Calculated properties

1. cubic IrCa6Sr2 [Fm-3m], Pd incorporated on the Ir sublattice, 1 in 4: r2SCAN meta-GGA substitution energy E_sub -0.23 eV
2. monoclinic Ga4CaO7 [C2/c], Ge incorporated on the O sublattice (site 1 of 4), 1 in 14: r2SCAN+D3(BJ)-ATM substitution energy E_sub 7.23 eV
3. Rb2KAs [P63/mmc]: r2SCAN+SOC computed lowest direct bandgap 0.347 eV
4. TiRh4Zn2Ge [P4/mmm]: GGA-PBEsol average DOS within approximately ±0.4 eV of the Fermi level 0.343 states/eV per atom